* α-cristobalite SiO2(101) with 4.9 Si-H per nm², etch step (*O)3SiH + HF(g) + NH3(g) → (*O)2SiHF + *OH + NH3(g) (HF breaking the Si-O back bond, with NH3 as the proton's relay), simulation cell of 1.63 nm²: r2SCAN+rVV10 length of the new Si-F bond in the product 1.59 Å, length of the new O-H bond in the product 0.96 Å